Computed values

Crystal  Space group  System  Method  Remark  Heat of formation [eV per atom]  experiment
NiCu intermetallic  Fdd2  -  RPBE  -  0.06  -
Sn2SSe  Pmn21  -  GGA-PBEsol  doubtful: it includes the strain energy of another functional's geometry  -0.46  -
HfSe$_2$Te$_2$Zr  -  two-dimensional (2D) nanosheet  GGA-PBE  -  -1.09  -
Mg$_7$S$_4$Se$_3$  R3m  -  GGA-PBEsol  -  -1.32  -
Al$_4$C$_2$Si  R3m  -  r²SCAN  doubtful: it includes the strain energy of another functional's geometry  0.15  -
magnesium tin oxide MgSnO$_2$  P4mm  -  LDA  doubtful: it includes the strain energy of another functional's geometry  -1.99  -
Ba2BiTaO6  P4/mmm  -  AM05  doubtful: it includes the strain energy of another functional's geometry  -2.35  -
tetragonal SrHfO3  I4/mcm  -  vdW-DF-C09  -  -3.81  SrHfO3 (monoclinic): formation enthalpy = -1827 kJ/mol
CrO$_5$Se  P4/n  -  PBE+U  -  -1.36  -
H$_2$LiN  P4$_2$/ncm  -  MACE-MPA-0+D3(BJ) (machine-learned potential)  -  -0.64  H2LiN (I-4): formation enthalpy = -179.5 kJ/mol (single crystal, 298 K)
Hf$_3$S$_6$Se$_2$Zr  Cm  -  MACE-MPA-0+D3(BJ) (machine-learned potential)  -  -1.60  -
lithium lead tin sulfide Li$_2$PbSnS$_5$  P3m1  -  vdW-DF-cx  -  -0.71  -
IrCoNiAl$_3$ intermetallic  P3m1  -  MACE-MPA-0 (machine-learned potential)  -  -0.72  -
rock-salt RbBr  Fm-3m  -  MACE-MPA-0 (machine-learned potential)  -  -1.89  formation enthalpy = -2.045 eV/atom (cubic, 298 K)
cadmium lead arsenide CdPbAs$_2$  Aem2  -  LDA  doubtful: it includes the strain energy of another functional's geometry  0.10  -
CoGe  P63/mmc  -  GGA-PBEsol  -  -0.23  -
tantalum molybdenum vanadium carbide Ta$_3$MoVC$_5$  R3m  -  GGA-PBEsol  doubtful: it includes the strain energy of another functional's geometry  -0.48  -
In5P4As  R3m  -  PET-MAD-S 1.6 (machine-learned potential)  -  -0.37  -
silver lanthanum tungstate (LaAgW$_2$O$_8$)  C2/m  -  SCAN  doubtful: it includes the strain energy of another functional's geometry  -2.46  -
gallium aluminum sulfide Ga$_3$AlS$_6$  R3  -  MACE-MPA-0 (machine-learned potential)  -  -0.61  -
silver tin carbide Ag$_2$Sn$_2$C$_3$  R3m  -  SevenNet-l3i5 (machine-learned potential)  -  1.11  -
hafnium molybdenum silicide HfMoSi  F-43m  -  LDA  doubtful: it includes the strain energy of another functional's geometry  0.36  -
GeSi  P3m1  -  GGA-PBEsol  -  0.02  -
MgCdTe2  I-42d  -  revPBE+D3(BJ)  -  -0.52  -